Formula, Space group, Case, Method, Remark, Result
Sc3Ni2In4, P-6, "Ga substituting for In (11-fold site), 1 in 12", r²SCAN, -, lattice parameter a 7.493 Å; lattice constant c 3.497 Å; average distance from the dopant site to its 11 nearest neighbors 3.060 Å; change in cell volume per atom -1.522 %
HP2-silicon disulfide, -, "Ir_Si (site 1 of 3), 1-in-12 replacement", r²SCAN, -, ΔE_sub 3.1 eV
boron monoselenide (BSe), -, "B_Se^{0} in a sheet, supercell size: 36 atoms", PBEsol, doubtful, work function 5.6 eV
AlCu2Pt, "C2/m, No. 12", "(010) surface plane, slab thickness = 5.5 Å", LDA, -, work function 4.5 eV
Cs4SnPb3Br12, I4/m, -, TPSS, doubtful: it includes the strain energy of another functional's geometry, formation energy referenced to the P4/mbm phases of CsPbBr3 and CsSnBr3 0.914 meV per atom
Ru5VTa2, "Pbam, No. 55", "(100) surface plane, slab thickness = 8.0 Å", r²SCAN, -, work function 4.1 eV
PtSnO4, -, "Va_Sn^{0} in a sheet, supercell size: 36 atoms", r²SCAN, doubtful: two programs disagree under PBEsol, total spin moment ms of the cell 4 Bohr magnetons; maximum atom-resolved spin moment 0.409 Bohr magnetons
Fe3B, Pnma, "(010) surface, 13.0 Å film", HSE12s, -, calculated band gap 0.0 eV